{"compound": "Sc₄AgZn₅", "space_group": "P4/mmm", "method": "r²SCAN", "nearest-neighbour bond length d(Ag–Zn) [Å]": 2.75, "nearest-neighbour bond length d(Sc–Zn) [Å]": 2.86}
{"compound": "LiTl₂MnCl₅", "space_group": "Cmc2₁", "method": "r²SCAN+U+rVV10", "Weiss temperature [K]": 0.28}
{"compound": "BaB₂S₄", "space_group": "R3̄c", "method": "r²SCAN+rVV10", "remark": "elastically unstable", "density ρ [g/cm^3]": 2.84}
{"compound": "Pt₂CoGe", "space_group": "Fmmm", "method": "r²SCAN", "Pt 5d partial density of states at the Fermi level per eV per Pt atom": 0.12, "Co 3d partial density of states at the Fermi level per eV per Co atom": 0.47, "Ge 4s partial density of states at the Fermi level per eV per Ge atom": 0.018, "Ge 4p partial density of states at the Fermi level per eV per Ge atom": 0.078}
{"compound": "SrCaRu2Si4", "space_group": "Pm", "method": "r²SCAN", "cell volume per atom [Å³ per atom]": 19}
{"compound": "Ni6RhPt", "space_group": "P4/mmm", "method": "r²SCAN", "abs(m_spin) on Ni (SOC) [μB]": 0.95, "abs(m_spin) on Rh (SOC) [μB]": 0.88, "abs(m_spin) on Pt (SOC) [μB]": 0.34, "total spin moment (SOC included) [μB per formula unit]": 6.47}
{"compound": "BaMg₂(PO₄)₂", "space_group": "R3̄", "method": "r²SCAN", "electron effective mass m* [m_e]": 0.45}
{"compound": "CaAcInBr₆", "space_group": "P3̄1c", "method": "r²SCAN+rVV10", "nearest-neighbour bond length d(Ca–Br) [Å]": 2.89, "nearest-neighbour bond length d(Ac–Br) [Å]": 3.04, "nearest-neighbour bond length d(In–Br) [Å]": 3.26}
{"compound": "Tl3Sm2TmSe6", "space_group": "C2/m", "method": "r²SCAN+rVV10", "electron effective mass m* [m_e]": 0.81}
{"compound": "ScAg₂Ga", "space_group": "P6₃/mmc", "method": "r²SCAN", "nearest-neighbour bond length d(Ag–Ga) [Å]": 2.68, "nearest-neighbour bond length d(Sc–Ag) [Å]": 2.92}
{"compound": "Cs₃AuS₂", "space_group": "R3̄c", "method": "r²SCAN+rVV10", "formation energy from the elements [eV/atom]": -1.1}
{"compound": "Ca₂LaAg₆", "space_group": "P6/mmm", "method": "r²SCAN", "cell volume per atom [Å³ per atom]": 24}